Simulation summary

With r²SCAN, we obtain for MgHg(SO4)2 (space group C2/m) a quadrupole coupling size (Hg) of 381 MHz, a highest NQR line (Hg) of 194 MHz and a field gradient's asymmetry (S) of 0.19.
Calculations on P21/m V2O5(001) on Fd-3m C(110) with r²SCAN+rVV10 with HSE06 band edges (remark: this method missed its lab check) yield a valence offset (film less substrate) of -1.20 eV and a conduction offset (film less substrate) of -3.68 eV.
With r²SCAN shifted to the HSE06 gap, we obtain for RbNa3Cu2As2 (space group Pm) a direct absorption at 589 nm of 18 per μm.
Calculations on Mn substituting for Mo (Mn_Mo) in Al2Mo3O12 (space group Pbcn) (8d site (0.15, 0.1, 0.38), growth conditions most favorable to the defect) with r²SCAN with HSE06 band edges yield a formation energy with Fermi level at valence band top (charge +1) of 0.65 eV.
With r²SCAN with HSE06 band edges, we obtain for Hf substituting for Zn (Hf_Zn) in ZnO (at the chemical potential limit most favorable to the defect) (remark: further charges may be stable) a formation energy with Fermi level in mid gap of -0.73 eV.
With r²SCAN+SOC, we obtain for ThCo2Ge2 (space group I4/mmm) a magnetic anisotropy constant of -2.02 MJ/m³ and a magnetic anisotropy energy of -0.52 meV per magnetic atom.
Calculations on Ba2GdNbO6 double perovskite (space group I4/m) with r²SCAN+SOC yield an orbital moments (spins along c, Gd) of 0.017 μB and an orbital moments (spins along [110], Gd) of 0.017 μB.
With GW (G0W0@HSE06), we obtain for IrGa3 (space group P42/mnm) a calculated band gap of 0.23 eV.